crystal & symmetry & system & method & remark & result \\
\hline
Zr$_5$Ag (101) & P4/mmm, No. 123 & 6.1 Å film & HSE06 & - & density of states within about 0.2 eV of the Fermi level 1.048 states/eV per atom \\
MoReSe$_4$ & Pmmn, No. 59 & 2D form, 4 layers & LDA & - & density of states within about 0.2 eV of the Fermi level 0.481 states/eV per atom \\
TaPt2Ni & Pmmn & (100) surface, 6.6 Å film & SG4 & - & density of states within about 0.2 eV of the Fermi level 0.488 states/eV per atom \\
ZrSnTe$_4$ & P2/m, No. 10 & 2D form, 1 layer & LDA & doubtful & density of states within about 0.2 eV of the Fermi level 0.332 states/eV per atom \\
ScZrGe (001) & P4/nmm, No. 129 & 15.0 Å film & PBEsol & - & density of states within about 0.2 eV of the Fermi level 0.720 states/eV per atom \\
ScTi$_2$Sb & Cmcm, No. 63 & - & HSE06 & - & density of states within about 0.2 eV of the Fermi level 0.540 states/eV per atom \\
SiTe (silicon monotelluride) & R$\bar{3}$m, No. 166 & - & rev-vdW-DF2 & - & density of states within about 0.2 eV of the Fermi level 0.108 states/eV per atom \\
ScHf$_2$Zr$_4$ & R$\bar{3}$m, No. 166 & - & BEEF-vdW & - & density of states within about 0.2 eV of the Fermi level 1.082 states/eV per atom \\
Pt$_4$Ni$_5$ & - & slab cut parallel to the (100) plane, about 8 Å thick ({110} on the underlying cubic axes), with Co for the outermost Ni & PBEsol & - & density of states within about 0.2 eV of the Fermi level 1.338 states/eV per atom; spin polarisation near the Fermi level -60.24 %; largest spin moment on one atom 2.056 μB \\
Hf2ZnIn & - & (110) film, about 8 Å thick, with Ga for the outermost In & r²SCAN & - & density of states within about 0.2 eV of the Fermi level 0.887 states/eV per atom \\
Bi3TeSe3 & P21/m & (010) surface, 4.0 Å film & r²SCAN & - & density of states within about 0.2 eV of the Fermi level 0.192 states/eV per atom \\
V$_2$Pd$_5$ (100) & C2/c, No. 15 & 12.1 Å film & PBEsol & - & density of states within about 0.2 eV of the Fermi level 1.040 states/eV per atom; spin polarisation near the Fermi level 22.36 %; largest spin moment on one atom 1.106 μB \\
HfTiMoPd & P4mm & - & LDA (VWN) & - & density of states within about 0.2 eV of the Fermi level 0.686 states/eV per atom; mean Fermi velocity 3.576 10⁵ m/s \\
TaNb$_2$Co$_9$ & - & slab cut parallel to the (0001) plane, about 12 Å thick (on the ordered crystal's own axes) & HSE06 & - & density of states within about 0.2 eV of the Fermi level 0.290 states/eV per atom; spin polarisation near the Fermi level -6.91 %; largest spin moment on one atom 1.783 μB \\
Sr$_2$PdZn (11$\bar{2}$0) & R3m, No. 160 & 8.8 Å film & HSE06 & - & density of states within about 0.2 eV of the Fermi level 0.457 states/eV per atom \\
Ta$_3$Mn (110) & P4/mmm, No. 123 & 6.6 Å film & PBEsol & - & density of states within about 0.2 eV of the Fermi level 1.288 states/eV per atom \\